Simulation summary

Within harmonic transition-state theory on RPBE//rev-vdW-DF2, SiH4* → SiH3* + H* on Si-terminated CoSi2(111) with 4.0 Cp nm⁻² preadsorbed (in-plane cell area 1.49 nm²) (remark: the layer has a lower arrangement that the search missed; the barrier may be too high, as the path starts above the reactants' lowest state; the saddle has no imaginary mode on a rigid slab; the layer rearranges into a higher form than its reference, and a lower one may exist; DFT didn't follow the whole path; the reactant is unbound in this method, so this means little) is found to have a base-10 logarithm of the forward reaction rate constant in s⁻¹ at 200 °C of -1.5, a base-10 logarithm of the forward reaction rate constant in s⁻¹ at 300 °C of 0.7 and a base-10 logarithm of the forward reaction rate constant in s⁻¹ at 400 °C of 2.3.